With r²SCAN, we obtain for interstitial Co in a-SiCN:H with 21 at.% H (energetically preferred site of each cell, arithmetic mean over cells) (remark: not checked against measurements; the glass is a bond-switching model; the guest binds to a flaw of the glass in some cells; inside a band) a transition level above valence band (+3/+2) of -0.49 eV.
With DD-r²SCAN, we obtain for the barium–vacancy complex (Ba_Hf–V_O) in monoclinic HfO₂ (space group P2₁/c, No. 14) (ground-state structure at each charge state q) (remark: not checked against measurements) a transition level above valence band (0/-1) of 5.15 eV, a pressure coefficient of the transition level's height above the valence band (0/-1) of 18 meV/GPa and a pressure coefficient of the transition level's depth below the conduction band (0/-1) of -10 meV/GPa.